Formula; Symmetry; System; Method; Remark; Result
RbNaSe(100) slab; P4/nmm, no. 129; film thickness 7.2 Å; PBEsol+D3(BJ); -; electron affinity 2.3 eV
Ti4V2PdAu; Pm; -; r2SCAN+SOC; doubtful: it includes the strain energy of another functional's geometry; energy of mixing from Ti2VAu and Ti2VPd in the Ama2 structure -0.505 meV/atom
Sc₂NO(010) slab; C2/c, no. 15; film thickness 12.5 Å; DFT (r2SCAN); -; surface energy 2.5 J/m²
A15 Mo3Sn; Pm-3n; Mn substituting for Mo, 1 in 24; HSEsol; -; "density of states within about 0.4 eV of the Fermi level 0.449 states/eV per atom; spin polarisation near the Fermi level 1.17 %; largest spin moment on one atom 3.982 μB"
KCrOsO₆(112̄0) slab; P312, no. 149; film thickness 5.1 Å; hybrid DFT (HSE06); not the ground state; theoretical band gap 3.0 eV
Cu₃Au₅In; Cm, no. 8; -; PET-MAD-S 1.6 (machine-learned potential); -; "shear modulus (Hill average) 22.60 GPa; Young's modulus (Hill average) 63.62 GPa; highest zone-centre vibration of the computed cell 161.8 cm⁻¹; Poisson's ratio (Hill average) 0.408; longitudinal speed of sound in a polycrystal 3.133 km/s; transverse speed of sound in a polycrystal 1.236 km/s"
Na6WP4; P63mc; S substituting for P (7-fold site), 1 in 16; DFT (PBEsol); -; "net spin moment of the cell 0.957 μB; largest spin moment on one atom 0.307 μB"
Pt5Ni; Cmmm; (010) surface, 5.8 Å film; PBEsol+SOC; -; work function 5.7 eV
RbLaSe₂(112̄0) slab; R3̄m, no. 166; film thickness 17.6 Å; DFT (PBEsol); -; surface energy 0.6 J/m²
Ge₂Si(101) slab; I4₁/amd, no. 141; H-terminated 7.7 Å slab; DFT (r2SCAN); -; ionization potential 4.7 eV
SrNiGe₃; I4mm, no. 107; -; r2SCAN-L; -; density of states within about 0.4 eV of the Fermi level 0.345 states/eV per atom
Hg₂ZnO₃; Cmc2₁, no. 36; neutral vacancy on the Zn sublattice (V_Zn), calculated in a cell of 36 atoms; hybrid DFT (HSE06); doubtful; net spin moment of the cell 2 μB